Calculated properties

loss of O⁻ from gaseous AsO2H⁻ to give As(O)H by ωB97M-V//ωB97X-D3(BJ) (remark: not checked against measurements) -> dissociation energy at 0 K 4.09 eV
the gas-phase dissociation Cu(NH3)⁺ → Cu + NH3⁺ by ωB97M-V//ωB97X-D3(BJ) (remark: not checked against measurements) -> dissociation energy at 0 K 4.95 eV